Formula & Space group & System & Theory & Remark & Result \\
\hline
Sr-La-Ga compound SrLaGa$_2$ & P$\bar{1}$, triclinic & - & r²SCAN & - & unit-cell parameter a 4.361 Å; b lattice parameter 6.353 Å; c 9.098 Å \\
MgZn7O8 & I-4m2 & Cu substituting for Zn (site 2 of 2), 1 in 14 & PBEsol & - & unit-cell parameter a 6.450 Å; c 9.091 Å; average distance from the dopant site to its 4 nearest neighbors 1.977 Å; per-atom volume change ΔV/V$_0$ -0.205 % \\
ordered CaAuP$_{0.5}$Sb$_{0.5}$ & P3m1, trigonal & point defect Bi$_\text{Sb}$, on 1 of 9 sublattice sites & r²SCAN & - & unit-cell parameter a 4.482 Å; c 8.050 Å; average distance from the dopant site to its 3 nearest neighbors 2.699 Å; per-atom volume change ΔV/V$_0$ 0.292 % \\
ZrNb$_4$CrC$_6$ (zirconium niobium chromium carbide) & P2/m, monoclinic & - & PBEsol & not the ground state & unit-cell parameter a 5.426 Å; b lattice parameter 3.148 Å; c 7.671 Å \\
Ni-Zn-Sn compound Ni$_6$ZnSn & P$\bar{6}$m2, hexagonal & - & r²SCAN & - & unit-cell parameter a 5.148 Å; c 4.128 Å \\
CdSiP$_2$ & I$\bar{4}$2d, tetragonal & point defect Pb$_\text{Si}$, on 1 of 8 sublattice sites & HSE06 & - & unit-cell parameter a 5.732 Å; c 10.66 Å; average distance from the dopant site to its 4 nearest neighbors 2.556 Å; per-atom volume change ΔV/V$_0$ 2.994 % \\
CaRhSb$_2$ (calcium rhodium antimonide) & R3m, rhombohedral & - & r²SCAN & - & unit-cell parameter a 4.270 Å; c 18.77 Å; density ρ 6.495 g/cm^3; avg. NN distance r$_{NN}$ 2.799 Å; shortest interatomic contact 2.665 Å \\
Ti & P6/mmm, hexagonal & point defect La$_\text{Ti}$ (14-fold site), 11.1% La-doped & r²SCAN & - & unit-cell parameter a 4.723 Å; c 2.905 Å; average distance from the dopant site to its 14 nearest neighbors 3.103 Å; per-atom volume change ΔV/V$_0$ 9.961 % \\
delta-AuSn & P6$_3$/mmc, hexagonal & point defect Ni$_\text{Au}$, on 1 of 16 sublattice sites & r²SCAN & - & unit-cell parameter a 4.326 Å; c 5.557 Å; average distance from the dopant site to its 8 nearest neighbors 2.703 Å; per-atom volume change ΔV/V$_0$ -2.125 % \\
La2ScZn3Ga4 & C222 & Au substituting for Zn (4-fold site), 1 in 9 & r²SCAN & - & unit-cell parameter a 6.111 Å; b lattice parameter 6.125 Å; c 11.05 Å; average distance from the dopant site to its 4 nearest neighbors 2.761 Å; per-atom volume change ΔV/V$_0$ -0.005 % \\
cubic Laves phase YbPt$_2$ & - & point defect Ir$_\text{Pt}$, on 1 of 16 sublattice sites & r²SCAN & - & unit-cell parameter a 7.610 Å; average distance from the dopant site to its 6 nearest neighbors 2.656 Å; per-atom volume change ΔV/V$_0$ -0.315 % \\
LaMnSiN & P4/nmm, tetragonal & point defect Zn$_\text{Mn}$, on 1 of 8 sublattice sites & r²SCAN & - & unit-cell parameter a 3.837 Å; c 8.681 Å; average distance from the dopant site to its 4 nearest neighbors 2.467 Å; per-atom volume change ΔV/V$_0$ 0.267 % \\
ordered In$_{0.5}$Ga$_{0.5}$S$_{0.75}$Te$_{0.25}$ & P3m1, trigonal & point defect Br$_\text{S}$ (site 1 of 3), on 1 of 12 sublattice sites & r²SCAN+D3(BJ) & - & unit-cell parameter a 3.875 Å; c 16.36 Å; average distance from the dopant site to its 3 nearest neighbors 2.787 Å; per-atom volume change ΔV/V$_0$ 0.969 % \\
WAl5 & P6322 & As substituting for Al (site 3 of 3), 2.5% As & r²SCAN & - & unit-cell parameter a 4.876 Å; c 8.820 Å; average distance from the dopant site to its 12 nearest neighbors 2.806 Å; per-atom volume change ΔV/V$_0$ 0.177 % \\
MoN (molybdenum nitride) & P6$_3$/mmc, hexagonal & point defect Cl$_\text{N}$, 6.25% Cl-doped & r²SCAN & - & unit-cell parameter a 2.879 Å; c 11.53 Å; average distance from the dopant site to its 6 nearest neighbors 2.347 Å; per-atom volume change ΔV/V$_0$ 3.112 % \\
wurtzstannite Cu$_2$ZnSnS$_4$ & - & point defect O$_\text{S}$ (site 3 of 3), on 1 of 16 sublattice sites & r²SCAN & - & unit-cell parameter a 7.531 Å; b lattice parameter 6.630 Å; c 6.257 Å; per-atom volume change ΔV/V$_0$ -1.519 % \\
Ag$_2$CdSiSe$_3$Te & Cm, monoclinic & point defect Cu$_\text{Cd}$, on 1 of 4 sublattice sites & r²SCAN & - & unit-cell parameter a 8.420 Å; b lattice parameter 8.137 Å; c 7.420 Å; average distance from the dopant site to its 4 nearest neighbors 2.504 Å; per-atom volume change ΔV/V$_0$ -2.480 % \\
Pd-Ag-Sn compound Pd$_5$AgSn$_3$ & P6$_3$/mcm, hexagonal & - & r²SCAN & - & unit-cell parameter a 7.946 Å; c 5.628 Å; density ρ 10.75 g/cm^3; avg. NN distance r$_{NN}$ 2.693 Å; shortest interatomic contact 2.636 Å \\
HgGeSe & P2$_1$/m, monoclinic & - & PBEsol & - & unit-cell parameter a 3.952 Å; b lattice parameter 3.952 Å; c 8.936 Å; density ρ 8.380 g/cm^3; avg. NN distance r$_{NN}$ 2.676 Å; β (conventional cell) 90.19 deg \\
ZnInPS & R3m & Cd substituting for Zn, 1 in 7 & r²SCAN & - & unit-cell parameter a 4.052 Å; c 19.65 Å; average distance from the dopant site to its 4 nearest neighbors 2.592 Å; per-atom volume change ΔV/V$_0$ 1.496 % \\
V$_2$MoSi (vanadium molybdenum silicide) & Ama2, orthorhombic & - & r²SCAN & - & unit-cell parameter a 4.725 Å; b lattice parameter 6.720 Å; c 6.726 Å; density ρ 7.026 g/cm^3; avg. NN distance r$_{NN}$ 2.429 Å; shortest interatomic contact 2.362 Å \\
AgGaTe$_2$ (silver gallium telluride) & I$\bar{4}$2d, tetragonal & point defect In$_\text{Ga}$, on 1 of 8 sublattice sites & r²SCAN & - & unit-cell parameter a 6.387 Å; c 12.21 Å; average distance from the dopant site to its 4 nearest neighbors 2.802 Å; per-atom volume change ΔV/V$_0$ 1.363 % \\
Ba2ZnSn & Fm-3m & Ca substituting for Ba, 1 in 16 & r²SCAN & - & unit-cell parameter a 8.334 Å; average distance from the dopant site to its 8 nearest neighbors 3.395 Å; per-atom volume change ΔV/V$_0$ -1.816 % \\
NbSn5 & Pmma & Ti substituting for Nb, 1 in 4 & r²SCAN & - & unit-cell parameter a 9.860 Å; b lattice parameter 4.100 Å; c 7.364 Å; average distance from the dopant site to its 9 nearest neighbors 2.912 Å; per-atom volume change ΔV/V$_0$ -0.195 % \\
Ca-Sc-Au compound Ca$_3$ScAu$_4$ & P4/mmm, tetragonal & point defect Ag$_\text{Au}$ (14-fold site), on 1 of 16 sublattice sites & r²SCAN & doubtful: the k-mesh, or the interpolation on it, may be too coarse & unit-cell parameter a 3.537 Å; c 14.32 Å \\
Hf$_4$O (hafnium oxide) & Pm$\bar{3}$m, cubic & point defect Zr$_\text{Hf}$ (14-fold site), on 1 of 32 sublattice sites & r²SCAN & - & unit-cell parameter a 4.494 Å; average distance from the dopant site to its 2 nearest neighbors 2.265 Å; per-atom volume change ΔV/V$_0$ 0.127 % \\
BaCaCoN$_2$ (barium calcium cobalt nitride) & C2/m, monoclinic & point defect S$_\text{N}$ (5-fold site), 25% S-doped & PBEsol & - & unit-cell parameter a 12.57 Å; b lattice parameter 5.006 Å; c 8.985 Å; average distance from the dopant site to its 2 nearest neighbors 2.135 Å; per-atom volume change ΔV/V$_0$ 11.34 % \\
Sc$_2$Mn$_2$CSi$_2$ & I4/mmm, tetragonal & point defect Nb$_\text{Sc}$, on 1 of 10 sublattice sites & r²SCAN & - & unit-cell parameter a 3.789 Å; c 13.53 Å; average distance from the dopant site to its nearest neighbor 2.195 Å; per-atom volume change ΔV/V$_0$ -0.203 % \\
alpha-PbO2-type GeO$_2$ & - & point defect Te$_\text{Ge}$, on 1 of 8 sublattice sites & r²SCAN & - & unit-cell parameter a 4.427 Å; b lattice parameter 5.389 Å; c 4.903 Å; average distance from the dopant site to its 6 nearest neighbors 2.104 Å; per-atom volume change ΔV/V$_0$ 6.755 % \\
Pt2BiSe3 & R-3m & In substituting for Bi, 1 in 4 & r²SCAN+D3(BJ) & - & unit-cell parameter a 7.401 Å; c 17.17 Å; average distance from the dopant site to its 3 nearest neighbors 2.906 Å; per-atom volume change ΔV/V$_0$ -1.077 % \\
corundum-type In$_2$S$_3$ & - & point defect Pt$_\text{In}$, on 1 of 12 sublattice sites & r²SCAN & - & unit-cell parameter a 6.573 Å; c 17.64 Å; average distance from the dopant site to its 6 nearest neighbors 2.452 Å; per-atom volume change ΔV/V$_0$ -1.382 % \\
AgSn$_4$Sb$_5$ (silver tin antimonide) & I4/mmm, tetragonal & - & r²SCAN & - & unit-cell parameter a 4.295 Å; c 30.19 Å; density ρ 7.105 g/cm^3; avg. NN distance r$_{NN}$ 2.982 Å; shortest interatomic contact 2.874 Å \\